Simulation summary

1. monoclinic Pb3Cu8ZnO8 (lead copper zinc oxide) (P2), temperature: 300: HSE06 hybrid DFT lattice thermal conductivity along c at 300 K by the Boltzmann equation in HSE06 2.74 W/(m K)